First-principles data

We ran r2SCAN with HSE06's shift on germanium-antimony-tellurium-selenium glass (6 at.% Ge, 11 at.% Sb, 10 at.% Te and 73 at.% Se) (remark: a learned potential made the glass) and found that its RI at 1550 nm is 3.070.

We ran r2SCAN with HSE06's shift on amorphous Ge41Sn13Se27Te19 (remark: a learned potential made the glass) and found that its RI at 1550 nm is 4.450.

When germanium-antimony-tellurium glass (39 at.% Ge, 22 at.% Sb and 39 at.% Te) is calculated with r2SCAN with HSE06's shift (remark: a learned potential made the glass), the RI at 1550 nm is 5.099.

We ran r2SCAN with HSE06's shift on germanium-antimony-tellurium glass (22 at.% Ge, 39 at.% Sb and 39 at.% Te) (remark: a learned potential made the glass) and found that its RI at 1550 nm is 5.595.

We ran r2SCAN with HSE06's shift on tin-germanium-selenium glass (14 at.% Sn, 28 at.% Ge and 58 at.% Se) (remark: a learned potential made the glass) and found that its RI at 1550 nm is 3.004.

When germanium-antimony-selenium glass (22 at.% Ge, 18 at.% Sb and 60 at.% Se) is calculated with r2SCAN with HSE06's shift (remark: a learned potential made the glass), the RI at 1550 nm is 2.963.

When amorphous Ge46Sb16Se38 is calculated with r2SCAN with HSE06's shift (remark: a learned potential made the glass), the RI at 1550 nm is 4.104.

We ran r2SCAN with HSE06's shift on amorphous Sb38As20Te42 (remark: a learned potential made the glass) and found that its RI at 1550 nm is 5.126.

We ran r2SCAN with HSE06's shift on germanium-silicon-selenium glass (25 at.% Ge, 32 at.% Si and 43 at.% Se) (remark: a learned potential made the glass) and found that its RI at 1550 nm is 2.996.

When germanium-selenium-sulfur glass (29 at.% Ge, 66 at.% Se and 5 at.% S) is calculated with r2SCAN with HSE06's shift (remark: a learned potential made the glass), the RI at 1550 nm is 2.401.

When amorphous Ge48Ag13Te26Se13 is calculated with r2SCAN with HSE06's shift (remark: a learned potential made the glass), the RI at 1550 nm is 4.593.

When germanium-arsenic-sulfur glass (42 at.% Ge, 20 at.% As and 38 at.% S) is calculated with r2SCAN with HSE06's shift (remark: a learned potential made the glass), the RI at 1550 nm is 3.342.

When germanium-tellurium-sulfur glass (35 at.% Ge, 30 at.% Te and 35 at.% S) is calculated with r2SCAN with HSE06's shift (remark: a learned potential made the glass), the RI at 1550 nm is 3.305.

When germanium-antimony-tellurium glass (17 at.% Ge, 39 at.% Sb and 44 at.% Te) is calculated with r2SCAN with HSE06's shift (remark: a learned potential made the glass), the RI at 1550 nm is 5.377.

We ran r2SCAN with HSE06's shift on antimony-tellurium glass (18 at.% Sb and 82 at.% Te) (remark: a learned potential made the glass) and found that its RI at 1550 nm is 4.996.

We ran r2SCAN with HSE06's shift on amorphous Si20Sb6Se74 (remark: a learned potential made the glass) and found that its RI at 1550 nm is 2.344.